Simulation summary

DFT-r2SCAN run on δ′-LiAl3 finished: ρ_calc = 2.28 g/cm3, energy relative to competing phases = 12 meV per atom, cohesive energy of the solid = 3.17 eV per atom, N(EF) = 0.30 per eV per atom
r²SCAN+rVV10 run on La3SbHO2Cl in No. 129 finished: ρ_calc = 6.11 g/cm3, energy relative to competing phases = 0 meV per atom, cohesive energy of the solid = 5.75 eV per atom